Calculated properties

According to DFT (PBE), cubic Sn2HfRuO6 (Fm-3m) has an average volume per atom of 13.2 Å³ per atom.
According to rigid-ion Morse (force field), GeSi3O8 (C2/m) (+1% biaxial strain in the (100) plane, other dimensions held) has an energy relative to the unstrained structure of 3.955 meV atom⁻¹ and an avg. in-plane stress (+ = tension) of 7.204 GPa.